Simulation summary

transition-state theory on ωB97M-V//r²SCAN+rVV10 run on methylated amorphous SiO2 as a model for SiOCH, with 2.8 Si–CH3 nm⁻² and 1.4 OH nm⁻², reaction O-H* + Ru(acac)2(CO)2 → O-Ru(acac)(CO)2* + Hacac (Ru(acac)2(CO)2 = bis(acetylacetonato)dicarbonylruthenium) at a full inhibitor layer of (dimethylamino)trimethylsilane (bound by SiMe3(NMe2) + H* → SiC3H9* + C2H7N; 0.7 per nm²), surface cell area 1.45 nm², p = 10 Pa (remark: not checked against measurements; from a constrained structure, not a true saddle; one patch of a glass that a learned potential made; the slab may have a lower form; the top may be a constrained point on the way into the layer; with estimated vibrations) finished: log10 of the net rate per site in s⁻¹, ignoring competing reactions (150 °C) = -16.4, log10 of the net rate per site in s⁻¹, ignoring competing reactions (250 °C) = -13.8, log10 of the net rate per site in s⁻¹, ignoring competing reactions (350 °C) = -12.1
DFT (r2SCAN) run on amorphous InGaZnO4, O atom (bonded to 1 In, 1 Ga and 1 Zn; 3.86 Å from the defect) at interstitial H (charge -1; as H on metal; nearest metals In at 1.9 Å, In at 2.2 Å, Ga at 2.6 Å, Ga at 2.6 Å and Zn at 2.8 Å) (remark: not checked against measurements; a learned potential made the glass; usually not the lowest form at this charge; without the cell's charged background, about 0.2 eV higher per unit of positive charge; with the core hole its sign may differ) finished: initial-state O 1s binding-energy shift (relative to its element's mean in the defect-free film) = -0.11 eV, initial-state O 1s binding-energy shift (relative to the same atom without the defect) = -0.04 eV
r²SCAN-D4//ωB97X-D3(BJ) run on gas-phase ion-pair formation e⁻ + HMe-amd → Me-amd⁺ (rearranged) + H⁻ + e⁻, parent molecule: N,N'-dimethylacetamidine (remark: not checked against measurements) finished: thermochemical threshold energy at 0 K = 11.38 eV
transition-state theory on optB88-vdW//r²SCAN+rVV10 run on bare (110) face of molybdenum, reaction MoO2Cl2 → MoO2Cl* + Cl* at a full inhibitor layer of (dimethylamino)trimethylsilane (bound by SiMe3(NMe2) → SiC5H14N* + ½ H2; 2.0 per nm²), surface cell area 1.54 nm², p = 10 Pa (remark: not checked against measurements; an upper limit; the inhibitors move aside, over an unknown barrier; with estimated vibrations) finished: log10 of the reaction probability per collision (400 °C) = 0.0
optB88-vdW//rev-vdW-DF2 run on the reaction CH3C(O)CHCHCHCH* → CH3C(O)CHCHCHC* + H* on Rh(211) (remark: the same calculation in rev-vdW-DF2 missed its lab check) finished: activation barrier from the adsorbed reactant = 0.40 eV
transition-state theory on optB88-vdW//r²SCAN+rVV10 run on H-passivated Si(110) with a single H bonded to every outermost Si atom, reaction B2H6 → B2H5* + H* (opening one of the surface's Si-Si bonds), surface cell area 1.25 nm², p = 10 Pa (remark: r2SCAN+rVV10 missed its lab check on sticking probabilities; with estimated vibrations) finished: log10 of the rate constant of the reaction from the adsorbed state in s⁻¹ (250 °C) = -13.5
r²SCAN+rVV10 run on bare (0001) face of ruthenium, inhibitor layer of isopropanol (bound by iPrOH → C3H7O* + ½ H2), A = 1.57 nm², θ = 0.6 molecules nm⁻² finished: fraction of the surface covered by the molecules' van der Waals spheres = 0.15, diameter of the widest opening = 9.8 Å, mean height of the molecules' top atoms above the surface = 4.5 Å
ωB97M-V//ωB97X-D3(BJ) run on gaseous CrCl3⁻, anion of: chromium trichloride finished: ground-state spin multiplicity = 5
r²SCAN+rVV10 run on orthorhombic antipolar HfO2 (space group No. 61, Pbca) containing neodymium on 6.25% of its cation sites and charge-balancing oxygen vacancies on 1.56% of its O sites, fully relaxed Hf30Nd2O63 supercell, one special quasi-random structure finished: volume per cation site = 33.56 Å³
DFT (r2SCAN) run on iridium (Ir) (space group Fm-3m), impurity-diffusion jump of one tantalum atom into a neighboring iridium vacancy, jump vector (0, 0.5, 0.5) in fractional coordinates, jump length 2.72 Å (remark: not checked against measurements) finished: energy barrier = 2.36 eV